Calculated properties

Q: What does HSE06 give for SrIr$_{3}$B$_{2}$ (P6/mmm)?
A: The compression modulus is 241 GPa.

Q: What does r2SCAN give for Nb2Ti2CN2 (Imm2) (on the lattice of Nb2Mo2CN2)?
A: The DOS within ~0.2 eV of E$_{F}$ is 0.460 states/eV per atom.

Q: What does HSE06 give for HgTl$_{2}$SnI$_{4}$ (C2/m)?
A: The computed bandgap is 2.34 eV.

Task: estimate the r2SCAN-L result for AgCuZnGeTe$_{4}$ (I-4).
Answer: DOS within ~0.2 eV of E$_{F}$ 0.086 states/eV per atom

Q: What does vdW-DF3-opt1 give for Ru$_{2}$Cu$_{2}$Zn$_{3}$Cd (Fmmm)?
A: The average volume per atom is 13.6 A^3/atom.

Q: What does r2SCAN give for ScPd$_{2}$In$_{2}$ (P-3m1)?
A: The phonon contribution to the basal-plane electrical resistivity at 300 K is 13.71 uOhm cm, the ρ$_{c}$ (phonon-limited, 300 K) is 6.257 uOhm cm, the electron-phonon coupling strength λ is 0.194 and the mean free path l$_{e}$ of conduction electrons at 300 K is 17.73 nm.

Task: estimate the PBEsol result for Ba$_{3}$BeN$_{2}$O (P4/mmm).
Answer: average volume per atom 20.2 A^3/atom

Task: estimate the LDA result for LaAgF$_{4}$ (P4/mmm).
Answer: CBM effective mass 0.53 mₑ

Q: What does PET-OMat-S (machine-learned potential) give for Cu$_{2}$InGaO$_{4}$ (Pmma) (remark: without LO-TO splitting)?
A: The highest-frequency Γ mode without LO–TO splitting is 692 1/cm.

Task: estimate the optPBE-vdW result for Pt2RhAl (P4/mmm) (remark: without LO-TO splitting).
Answer: highest-frequency Γ mode without LO–TO splitting 225 1/cm

Task: estimate the optB88-vdW result for Sc2MoN4 (Fddd).
Answer: reciprocal of the direction-averaged inverse hole effective mass 0.940 mₑ

Task: estimate the HSE06 result for CaCdLaAg (P4mm) (remark: without LO-TO splitting).
Answer: highest-frequency Γ mode without LO–TO splitting 156 1/cm

Q: What does PBEsol give for CdIn2SnO6 (R-3) (remark: doubtful)?
A: The static relative permittivity is 12.4.

Q: What does HSE06 give for CsZnTlCl$_{4}$ (I4mm)?
A: The lowest q = 0 optical phonon frequency ν$_{opt}$ (minus sign if imaginary) is -34.79 1/cm.

Task: estimate the SevenNet-0 (machine-learned potential) result for Cs2Cd2F4BrCl (I4mm).
Answer: Hill shear modulus 9.94 GPa, VRH Young's modulus 26.31 GPa, single-crystal elastic constant C11 43.60 GPa, single-crystal elastic constant C12 18.91 GPa, single-crystal elastic constant C13 16.46 GPa and single-crystal elastic constant C33 34.56 GPa

Task: estimate the PBEsol result for SnSi4C5 (R3m) (remark: doubtful).
Answer: lattice thermal conductivity (κ$_{xx}$ + κ$_{yy}$ + κ$_{zz}$)/3 at 300 K 129.3 W/(m K), c-axis lattice thermal conductivity at 300 K 47.30 W/(m K) and direction-averaged lattice contribution to the thermal conductivity at 300 K with every element isotopically pure 159.2 W/(m K)